DFT (r2SCAN) gives orthorhombic LiWSbO<sub>6</sub> (No. 33) a self-trapping energy E<sub>ST</sub> of a hole of 0.871 eV and a single-particle level of the hole polaron measured from the VBM of 2.18 eV.

DFT (r2SCAN) predicts that orthorhombic BeGeN<sub>2</sub> (No. 33) (remark: no self-trapped carrier was found) has a self-trapping energy E<sub>ST</sub> of a hole of 0.00 eV.

DFT (r2SCAN) gives Mg2Si2As3P (C2) (remark: no self-trapped carrier was found) a self-trapping energy E<sub>ST</sub> of a hole of 0.00 eV.

DFT (r2SCAN) predicts that tetragonal BaHfN<sub>2</sub> (No. 129) (remark: no self-trapped carrier was found) has a self-trapping energy E<sub>ST</sub> of a hole of 0.00 eV.

DFT (r2SCAN) predicts that PrZnSbO (P4/nmm) (remark: no self-trapped carrier was found) has a self-trapping energy E<sub>ST</sub> of a hole of 0.00 eV.

r2SCAN+rVV10 gives tetragonal RaGaAlSe<sub>4</sub> (No. 125) (remark: no self-trapped carrier was found) a self-trapping energy E<sub>ST</sub> of a hole of 0.00 eV.

DFT (r2SCAN) predicts that defect chalcopyrite CdGa2Te4 (I-4) (remark: no self-trapped carrier was found) has a self-trapping energy E<sub>ST</sub> of a hole of 0.00 eV.

r2SCAN+rVV10 gives triclinic C<sub>6</sub>H<sub>4</sub>O<sub>4</sub>N<sub>2</sub> (No. 2) a self-trapping energy E<sub>ST</sub> of a hole of 0.386 eV and a single-particle level of the hole polaron measured from the VBM of 0.93 eV.

DFT (r2SCAN) gives tetragonal AgZn<sub>2</sub>AlSe<sub>4</sub> (No. 82) (remark: no self-trapped carrier was found) a self-trapping energy E<sub>ST</sub> of a hole of 0.00 eV.

DFT (r2SCAN) predicts that monoclinic Ag<sub>2</sub>InGaO<sub>4</sub> (No. 10) (remark: no self-trapped carrier was found) has a self-trapping energy E<sub>ST</sub> of a hole of 0.00 eV.

DFT (r2SCAN) gives monoclinic GaAl<sub>2</sub>As<sub>3</sub> (No. 9) (remark: no self-trapped carrier was found) a self-trapping energy E<sub>ST</sub> of a hole of 0.00 eV.

DFT (r2SCAN) gives orthorhombic barium disilicate (BaSi<sub>2</sub>O<sub>5</sub>) (No. 62) a self-trapping energy E<sub>ST</sub> of a hole of 1.08 eV, a single-particle level of the hole polaron measured from the VBM of 2.60 eV and an energy level above the VBM of a hole self-trapped on O of 2.60 eV.

DFT (r2SCAN) gives tetragonal Al<sub>2</sub>BiP (No. 122) (remark: no self-trapped carrier was found) a self-trapping energy E<sub>ST</sub> of a hole of 0.00 eV.

DFT (r2SCAN) gives monoclinic HfTeO<sub>5</sub> (No. 14) a self-trapping energy E<sub>ST</sub> of a hole of 0.76 eV and a single-particle level of the hole polaron measured from the VBM of 2.14 eV.

r2SCAN+rVV10 predicts that zinc blende magnesium telluride (remark: no self-trapped carrier was found) has a self-trapping energy E<sub>ST</sub> of a hole of 0.00 eV.

DFT (r2SCAN) gives cubic barium zirconate (No. 221) a self-trapping energy E<sub>ST</sub> of a hole of 0.35 eV and a single-particle level of the hole polaron measured from the VBM of 1.34 eV.